With B2GP-PLYP-D3(BJ)//ωB97X-D3(BJ), we obtain for the gas-phase dissociative electron attachment e⁻ + Bi(OMe) → Bi⁻ + OCH3 (remark: not checked against measurements) a thermodynamic threshold energy at 0 K of 1.20 eV.
Calculations on the gas-phase dissociative ionization e⁻ + Ta(NtBu)Br2 → Ta(NtBu)Br + Br⁺ + 2 e⁻ with ωB97M-V//ωB97X-D3(BJ) (remark: not checked against measurements; a ground state's spin is unsure; spin-contaminated) yield a thermodynamic threshold energy at 0 K of 16.26 eV.
With PBE0-D3(BJ)//ωB97X-D3(BJ), we obtain for the gas-phase ion-pair formation e⁻ + ZnMe(OAc) → Zn(OAc)⁺ + CH3⁻ + e⁻ (remark: not checked against measurements) a thermodynamic threshold energy at 0 K of 11.11 eV.
With r2SCAN-D4//ωB97X-D3(BJ), we obtain for the gas-phase dissociative ionization e⁻ + HfCp(OH)2 → Hf(OH)2 + Cp⁺ + 2 e⁻ (remark: not checked against measurements) a thermodynamic threshold energy at 0 K of 12.77 eV.
With CCSD(T)//ωB97X-D3(BJ), we obtain for dissociative ionization of gaseous GeI4 into GeI3 + I⁺ + 2 e⁻ by electron impact (remark: not checked against measurements) a thermodynamic threshold energy at 0 K of 12.51 eV.
With ωB97M-V//ωB97X-D3(BJ), we obtain for dissociative electron attachment to gas-phase TeH(SiH3) forming SiH3⁻ and TeH (remark: not checked against measurements) a thermodynamic threshold energy at 0 K of 1.18 eV.
Calculations on the gas-phase dissociative electron attachment e⁻ + Ti(NMe2)3 → Ti(NMe2)2 + NMe2⁻ with r2SCAN-D4//ωB97X-D3(BJ) (remark: not checked against measurements) yield a thermodynamic threshold energy at 0 K of 3.01 eV.
Calculations on the gas-phase dissociative ionization e⁻ + SiF3(OMe) → SiF3 + OCH3⁺ (rearranged) + 2 e⁻ with B2GP-PLYP-D3(BJ)//ωB97X-D3(BJ) (remark: not checked against measurements) yield a thermodynamic threshold energy at 0 K of 12.55 eV.
With B2GP-PLYP-D3(BJ)//ωB97X-D3(BJ), we obtain for the gas-phase dipolar dissociation e⁻ + AgCl → Ag⁺ + Cl⁻ + e⁻ (remark: not checked against measurements) a thermodynamic threshold energy at 0 K of 7.13 eV.
Calculations on electron-attachment-induced dissociation of gaseous RuO into Ru⁻ and a neutral oxygen atom with CCSD(T)//ωB97X-D3(BJ) (remark: not checked against measurements; some of this molecule's thresholds have a large triples correction; an atom's spin-orbit lowering may be too small) yield a thermodynamic threshold energy at 0 K of 3.81 eV.
With CCSD(T)//ωB97X-D3(BJ), we obtain for the reaction SnOBr(g) + e⁻ → SnO⁻(g) + Br(g) (remark: not checked against measurements) a thermodynamic threshold energy at 0 K of 0.52 eV.
With PBE0-D3(BJ)//ωB97X-D3(BJ), we obtain for the gas-phase dissociative electron attachment e⁻ + IrH(chd) → Ir(chd) + H⁻ (chd: 1,3-cyclohexadiene) (remark: not checked against measurements) a thermodynamic threshold energy at 0 K of 3.12 eV.
Calculations on the gas-phase reaction e + Ni(CO)(PH3) → CO⁺ + Ni(PH3) + 2e with CCSD(T)//ωB97X-D3(BJ) (remark: not checked against measurements; some of this molecule's thresholds have a large triples correction) yield a thermodynamic threshold energy at 0 K of 16.25 eV.
Calculations on the gas-phase dissociative electron attachment e⁻ + Ti(SMe)4 → Ti(SMe)3 + SMe⁻ with B2GP-PLYP-D3(BJ)//ωB97X-D3(BJ) (remark: not checked against measurements) yield a thermodynamic threshold energy at 0 K of 1.67 eV.
Calculations on the gas-phase ion-pair formation e⁻ + SiCl(NMe2)3 → SiCl(NMe2)2⁺ + NMe2⁻ + e⁻ with B2GP-PLYP-D3(BJ)//ωB97X-D3(BJ) (remark: not checked against measurements) yield a thermodynamic threshold energy at 0 K of 9.44 eV.
With ωB97M-V//ωB97X-D3(BJ), we obtain for the gas-phase ion-pair formation e⁻ + Hf(NMe2)2(OiPr) → Hf(NMe2)(OiPr)⁺ + NMe2⁻ + e⁻ (remark: not checked against measurements) a thermodynamic threshold energy at 0 K of 9.10 eV.
With r2SCAN-D4//ωB97X-D3(BJ), we obtain for the gas-phase dissociative ionization e⁻ + AlF3(thf) → AlF3⁺ + THF + 2 e⁻ (thf: tetrahydrofuran) (remark: not checked against measurements) a thermodynamic threshold energy at 0 K of 15.46 eV.
With PBE0-D3(BJ)//ωB97X-D3(BJ), we obtain for the reaction TiCl(OH)(g) + e⁻ → Ti(OH)⁺(g) + Cl⁻(g) + e⁻ (remark: not checked against measurements; an electronic state is unsure) a thermodynamic threshold energy at 0 K of 8.03 eV.
Calculations on the gas-phase dissociative electron attachment e⁻ + InMe2(CH2tBu) → InMe(CH2tBu)⁻ + CH3 with ωB97M-V//ωB97X-D3(BJ) (remark: not checked against measurements) yield a thermodynamic threshold energy at 0 K of 1.42 eV.
With B2GP-PLYP-D3(BJ)//ωB97X-D3(BJ), we obtain for the gas-phase dissociative ionization e⁻ + Zr(MeCp)2Me(OMe) → Zr(MeCp)2Me + OCH3⁺ (rearranged) + 2 e⁻ (remark: not checked against measurements) a thermodynamic threshold energy at 0 K of 11.64 eV.
With PBE0-D3(BJ)//ωB97X-D3(BJ), we obtain for dissociative ionization of gaseous ZnHI into ZnI + H⁺ + 2 e⁻ by electron impact (remark: not checked against measurements) a thermodynamic threshold energy at 0 K of 16.73 eV.
With r2SCAN-D4//ωB97X-D3(BJ), we obtain for the gas-phase dissociative electron attachment e⁻ + BCl2(acac) → BCl2⁻ + acac (acac: acetylacetonato) (remark: not checked against measurements) a thermodynamic threshold energy at 0 K of 4.40 eV.
Calculations on the gas-phase dissociative electron attachment e⁻ + Hf(NMe2)3(NEtMe) → Hf(NMe2)2(NEtMe)⁻ + NMe2 with PBE0-D3(BJ)//ωB97X-D3(BJ) (remark: not checked against measurements) yield a thermodynamic threshold energy at 0 K of 3.89 eV.
With PBE0-D3(BJ)//ωB97X-D3(BJ), we obtain for the reaction GaCl2(OSiH3)(g) + e⁻ → GaCl(OSiH3)⁺(g) + Cl⁻(g) + e⁻ (remark: not checked against measurements) a thermodynamic threshold energy at 0 K of 8.46 eV.